Calculated properties

formula; space group; system; functional; remark; ionization potential [eV]
barium copper sulfide fluoride(100) surface; P4/nmm, No. 129; film 12.1 angstroms in thickness; r²SCAN+D4+SOC; -; 3.53
GaS₂; P1̄, No. 2; two-dimensional (2D) nanosheet, layer count 3; rVV10; -; 5.31
SrThBr₆; -; S_Br center (next to 2 Th) in a sheet, sublattice concentration 1/24; HISS; doubtful; 7.82
ScAuSnS2Se; Cmcm; (010) surface, 7.0 Å film; HSE06; -; 5.94